WNbRu4Co2 in Pmm2 | PBEsol | computed band gap 0.00 eV